Calculated properties

Task: estimate the transition-state theory on HSE06-D3(BJ)//r2SCAN+rVV10 result for the reaction Mo(MeCp)(CO)2(NO) → Mo(MeCp)(CO)(NO)* + CO (Mo(MeCp)(CO)2(NO) = dicarbonyl(methylcyclopentadienyl)(nitrosyl)molybdenum) on Si(100)-(2×1), with one H on each dimer atom (1.18 nm² cell, gas at 10 Pa) (remark: r2SCAN+rVV10 missed its lab check on sticking probabilities).
Answer: Arrhenius activation energy referenced to the adsorbed state at 250 °C 1.48 eV, decadic logarithm of the rate coefficient in s⁻¹ for reaction out of the adsorbed state at 250 °C -1.5, decadic logarithm of the reverse reaction rate constant, k in s⁻¹, at 250 °C 2.9 and base-10 logarithm of the reactive sticking coefficient, 250 °C -13.5

Q: What does transition-state theory on HSE06-D3(BJ)//r2SCAN+rVV10 give for the reaction Ru(tmm)(CO)3 → Ru(tmm)(CO)2* + CO (Ru(tmm)(CO)3 = tricarbonyl(trimethylenemethane)ruthenium) at a full inhibitor layer of (dimethylamino)dimethyl(octyl)silane (bound by SiMe2(nOct)(NMe2) + H* → SiC10H23* + C2H7N; 0.7 per nm²) on methyl-terminated amorphous SiO₂ with residual OH (2.8 Si-CH₃ and 1.4 OH per nm²), a model of SiOCH (supercell area 1.45 nm², p_gas = 10 Pa) (remark: not checked against measurements; one patch of a glass that a learned potential made; the slab may have a lower form; with estimated vibrations)?
A: The Arrhenius activation energy referenced to the adsorbed state at 250 °C is 1.97 eV, the decadic logarithm of the rate coefficient in s⁻¹ for reaction out of the adsorbed state at 250 °C is -5.9, the decadic logarithm of the reverse reaction rate constant, k in s⁻¹, at 250 °C is 9.4, the EA (Arrhenius) for volatile product desorption at 250 °C is 0.20 eV, the decadic logarithm of the rate constant for release of the gaseous product from the surface in s⁻¹ at 250 °C is 12.1 and the base-10 logarithm of the reactive sticking coefficient, 250 °C is -19.0.

Task: estimate the transition-state theory on optB88-vdW//r2SCAN+rVV10 result for the reaction [C11H19O2]* + RuO4 → [C11H19O2]O2RuO2* at a full inhibitor layer of 2,2,6,6-tetramethyl-3,5-heptanedione (enol) (bound by Hthd + NH2* → C11H19O2* + NH3; 1.7 per nm²), less one molecule per cell, on amorphous Si₃N₄ with 4.3 NH₂ and 4.3 NH per 100 Å² of surface (supercell area 1.16 nm², p_gas = 10 Pa) (remark: not checked against measurements; its edge-sharing tetrahedra may be unusually reactive; one patch of a glass that a learned potential made; the reference layer relaxed to a lower form; the slab has a lower form; with estimated vibrations).
Answer: Arrhenius activation energy referenced to the adsorbed state at 250 °C 0.50 eV, decadic logarithm of the rate coefficient in s⁻¹ for reaction out of the adsorbed state at 250 °C 7.2, decadic logarithm of the reverse reaction rate constant, k in s⁻¹, at 250 °C 4.4 and log10 of the forward rate per site in s⁻¹ at 250 °C, ignoring the reverse reaction 3.5

Q: What does transition-state theory on rev-vdW-DF2//r2SCAN+rVV10 give for the reaction [C5H13O2Si]* + Ru(tmm)(CO)3 → [C5H13O2Si]Ru(tmm)(CO)2* + CO (Ru(tmm)(CO)3 = tricarbonyl(trimethylenemethane)ruthenium) at a full inhibitor layer of trimethoxy(propyl)silane (bound by Si(nPr)(OMe)3 + H* → SiC5H13O2* + CH4O; 2.0 per nm²) on amorphous TiO2 with 4.1 OH per nm² (1.46 nm² cell, gas at 10 Pa) (remark: not checked against measurements; an unconfirmed saddle; one patch of a glass that a learned potential made; with estimated vibrations)?
A: The Arrhenius activation energy referenced to the adsorbed state at 250 °C is 1.67 eV, the decadic logarithm of the rate coefficient in s⁻¹ for reaction out of the adsorbed state at 250 °C is -3.4, the decadic logarithm of the reverse reaction rate constant, k in s⁻¹, at 250 °C is 9.9 and the base-10 logarithm of the reactive sticking coefficient, 250 °C is -16.4.

Task: estimate the transition-state theory on optB88-vdW//r2SCAN+rVV10 result for the reaction O-H* + Hf(MeCp)2Me(OMe) → O-Hf(MeCp)2Me* + MeOH (Hf(MeCp)2Me(OMe) = methoxo(methyl)bis(methylcyclopentadienyl)hafnium) at a full inhibitor layer of trimethoxy(propyl)silane (bound by Si(nPr)(OMe)3 + H* → SiC5H13O2* + CH4O; 2.5 per nm²), less one molecule per cell, on amorphous HfO₂ film surface with an areal OH density of 6.7/nm² (supercell area 1.19 nm², p_gas = 10 Pa) (remark: not checked against measurements; from a constrained structure, not a true saddle; one patch of a glass that a learned potential made; the products lie above the transition state; with estimated vibrations).
Answer: Arrhenius activation energy referenced to the adsorbed state at 250 °C 1.68 eV, decadic logarithm of the rate coefficient in s⁻¹ for reaction out of the adsorbed state at 250 °C -5.3 and base-10 logarithm of the reactive sticking coefficient, 250 °C -12.0

Task: estimate the transition-state theory on r2SCAN+rVV10 result for the reaction MoOF4 → MoOF3* + F* at a full inhibitor layer of acetylacetone (enol) (bound by Hacac → C5H7O2* + ½ H2; 3.4 per nm²), less one molecule per cell, on bare TiN(100) slab (supercell area 1.78 nm², p_gas = 10 Pa) (remark: not checked against measurements; with estimated vibrations).
Answer: Arrhenius activation energy referenced to the adsorbed state at 400 °C 0.15 eV, log10 of the prefactor of the reaction from the adsorbed state in s⁻¹ at 400 °C 13.2, decadic logarithm of the rate coefficient in s⁻¹ for reaction out of the adsorbed state at 400 °C 12.1 and decadic logarithm of the reverse reaction rate constant, k in s⁻¹, at 400 °C -1.3

Q: What does transition-state theory on r2SCAN+rVV10 give for the reaction Mo(MeCp)(CO)2(NO) → O* + C8H7MoNO2* (Mo(MeCp)(CO)2(NO) = dicarbonyl(methylcyclopentadienyl)(nitrosyl)molybdenum) at a full inhibitor layer of (dimethylamino)trimethylsilane (bound by SiMe3(NMe2) → SiC5H14N* + ½ H2; 2.0 per nm²) on clean (110) facet of Mo (supercell area 1.54 nm², p_gas = 10 Pa) (remark: not checked against measurements; from a constrained structure, not a true saddle; the inhibitors move aside, over an unknown barrier; the rate leaves out the wait in a deeper state, so may be far too fast; the top may be a constrained point on the way into the layer; with estimated vibrations)?
A: The Arrhenius activation energy referenced to the adsorbed state at 250 °C is 0.32 eV, the log10 of the prefactor of the reaction from the adsorbed state in s⁻¹ at 250 °C is 12.1, the decadic logarithm of the rate coefficient in s⁻¹ for reaction out of the adsorbed state at 250 °C is 9.0, the decadic logarithm of the reverse reaction rate constant, k in s⁻¹, at 250 °C is -53.0 and the base-10 logarithm of the reactive sticking coefficient, 250 °C is -4.9.

Q: What does transition-state theory on optB88-vdW//r2SCAN+rVV10 give for the reaction MoCl5 → MoCl4* + Cl* at a full inhibitor layer of pivalic acid (bound by tBuCOOH + OH* → C5H9O2* + H2O; 3.6 per nm²), less one molecule per cell, on amorphous Al₂O₃ film surface with an areal OH density of 7.2/nm² (supercell area 1.11 nm², p_gas = 10 Pa) (remark: not checked against measurements; from a constrained structure, not a true saddle; one patch of a glass that a learned potential made; the constraint may raise the top; the slab has a lower form; with estimated vibrations)?
A: The Arrhenius activation energy referenced to the adsorbed state at 400 °C is 0.80 eV, the decadic logarithm of the rate coefficient in s⁻¹ for reaction out of the adsorbed state at 400 °C is 4.4 and the base-10 logarithm of the reactive sticking coefficient, 400 °C is -5.6.

Q: What does transition-state theory on r2SCAN+rVV10 give for the reaction O-H* + Ru(EtCp)2 → O-Ru(EtCp)* + EtCpH (Ru(EtCp)2 = bis(ethylcyclopentadienyl)ruthenium) at a full inhibitor layer of trimethoxy(propyl)silane (bound by Si(nPr)(OMe)3 + H* → SiC5H13O2* + CH4O; 2.3 per nm²) on hydroxylated monoclinic ZrO2(-111), with 4.5 bridging OH per nm² (1.33 nm² cell, gas at 10 Pa) (remark: not checked against measurements; from a constrained structure, not a true saddle; with estimated vibrations)?
A: The Arrhenius activation energy referenced to the adsorbed state at 250 °C is 4.59 eV, the log10 of the prefactor of the reaction from the adsorbed state in s⁻¹ at 250 °C is 12.5, the decadic logarithm of the rate coefficient in s⁻¹ for reaction out of the adsorbed state at 250 °C is -31.7 and the base-10 logarithm of the reactive sticking coefficient, 250 °C is -44.4.

Task: estimate the transition-state theory on rev-vdW-DF2//r2SCAN+rVV10 result for the reaction [S]* + Mo(CO)6 → [S]Mo(CO)5* + CO at a full inhibitor layer of benzenethiol (bound by PhSH → C6H5* + S* + ½ H2; 2.0 per nm²) on clean (110) facet of W (supercell area 1.48 nm², p_gas = 10 Pa) (remark: not checked against measurements; from a constrained structure, not a true saddle; with estimated vibrations).
Answer: Arrhenius activation energy referenced to the adsorbed state at 250 °C 0.25 eV, decadic logarithm of the rate coefficient in s⁻¹ for reaction out of the adsorbed state at 250 °C 10.7, decadic logarithm of the reverse reaction rate constant, k in s⁻¹, at 250 °C 3.4 and base-10 logarithm of the reactive sticking coefficient, 250 °C -6.0

Q: What does transition-state theory on optB88-vdW//r2SCAN+rVV10 give for the reaction [C5H5N]* + Ru(PhEt)(Et-chd) → [C5H5N]Ru(PhEt)* + Et-chd (Ru(PhEt)(Et-chd) = (1-ethyl-1,4-cyclohexadiene)(ethylbenzene)ruthenium) at a full inhibitor layer of pyridine (bound by pyridine → pyridine*; 2.5 per nm²) on clean (0001) facet of Ru (supercell area 1.57 nm², p_gas = 10 Pa) (remark: not checked against measurements; from a constrained structure, not a true saddle; with estimated vibrations)?
A: The Arrhenius activation energy referenced to the adsorbed state at 250 °C is 2.04 eV, the decadic logarithm of the rate coefficient in s⁻¹ for reaction out of the adsorbed state at 250 °C is -4.6 and the base-10 logarithm of the reactive sticking coefficient, 250 °C is -13.1.

Q: What does transition-state theory on optB88-vdW//r2SCAN+rVV10 give for the reaction Ru(EtCp)2 → C14H17Ru* + H* (by C-H scission; Ru(EtCp)2 = bis(ethylcyclopentadienyl)ruthenium) at a full inhibitor layer of ethanol (bound by EtOH → C2H5O* + ½ H2; 4.7 per nm²) on clean (111) facet of Cu (supercell area 1.48 nm², p_gas = 10 Pa) (remark: not checked against measurements; an unconfirmed saddle; the inhibitors move aside, over an unknown barrier; with estimated vibrations)?
A: The Arrhenius activation energy referenced to the adsorbed state at 250 °C is 1.61 eV, the decadic logarithm of the rate coefficient in s⁻¹ for reaction out of the adsorbed state at 250 °C is -1.7, the decadic logarithm of the reverse reaction rate constant, k in s⁻¹, at 250 °C is 6.3 and the base-10 logarithm of the reactive sticking coefficient, 250 °C is -13.8.

Task: estimate the transition-state theory on HSE06-D3(BJ)//r2SCAN+rVV10 result for the reaction MoF5* + H2 → MoHF4* + HF on (0001)-oriented AlN (uppermost Al sites ¾ NH₂, ¼ NH₃) with N-bound MoF₅ left by HF elimination between MoF₆ and a surface N-H group (supercell area 1.00 nm², p_gas = 10 Pa) (remark: not checked against measurements; a lower path may exist; the polar slab has an unscreened field; the precursor's own reaction is doubtful; the reference surface relaxed to a lower form).
Answer: Arrhenius activation energy referenced to the adsorbed state at 250 °C 1.36 eV, decadic logarithm of the rate coefficient in s⁻¹ for reaction out of the adsorbed state at 250 °C -3.5 and base-10 logarithm of the reactive sticking coefficient, 250 °C -16.5

Q: What does transition-state theory on rev-vdW-DF2//r2SCAN+rVV10 give for the reaction [C2H5O]* + MoCl5 → Cl* + [C2H5O]MoCl4 at a full inhibitor layer of ethanol (bound by EtOH + OH* → C2H5O* + H2O; 3.4 per nm²) on amorphous MoO₃ slab with a surface OH density of 4.1 per nm², modeling the native oxide on molybdenum (supercell area 1.46 nm², p_gas = 10 Pa) (remark: not checked against measurements; from a constrained structure, not a true saddle; one patch of a glass that a learned potential made; the products lie above the transition state; with estimated vibrations)?
A: The Arrhenius activation energy referenced to the adsorbed state at 400 °C is 0.72 eV, the decadic logarithm of the rate coefficient in s⁻¹ for reaction out of the adsorbed state at 400 °C is 7.8 and the base-10 logarithm of the reactive sticking coefficient, 400 °C is -0.9.